Simulation summary

With ωB97X-D3(BJ), we obtain for the gas-phase ligand exchange Ir(hfac)(CO)2 + Zn(C2H5)2 → Ir(C2H5)(CO)2 + Zn(C2H5)(hfac) (hfac: hexafluoroacetylacetonate) a r(Ir–O) of the reacting bond in the first reactant of 2.05 Å, a BO_Mayer(Ir–O) of the reacting bond in reactant 1 of 0.88, a Hirshfeld partial charge on the Ir atom of the first reactant of 0.10 e, a length of the zinc–carbon bond that reacts in the second reactant of 1.96 Å, a Mayer bond order in reactant 2 of the Zn–C bond involved in the reaction of 0.97 and a Hirshfeld charge at the Zn center of the second reactant of 0.48 e.